We ran DFT (r2SCAN) on Sr₃Au₂Sn₇ intermetallic in P2/m and found that its real part of the dielectric function at 633 nm is -7.9 and its imaginary part of the dielectric constant at a wavelength of 633 nm is 18.
When Al₂AsP in P4̄m2 is calculated with GW (G0W0 from r²SCAN), the theoretical minimum direct band gap is 2.50 eV, the quasiparticle renormalization factor Z at the VBM is 0.78, the renormalisation factor Z at the conduction-band minimum is 0.80, the theoretical SOC-corrected band gap is 2.22 eV and the theoretical direct band gap with SOC is 2.44 eV.
When O₃PPu₃ in R3̄ is calculated with DFT (r2SCAN), the site-projected magnetic moment of Pu is 4.27 μ_B, the site-projected magnetic moment of P is -0.16 μ_B and the site-projected magnetic moment of O is -0.05 μ_B.
When CaPdAu₂ intermetallic in P4/mmm is calculated with hybrid DFT (HSE06), the theoretical electronic band gap is 0.00 eV.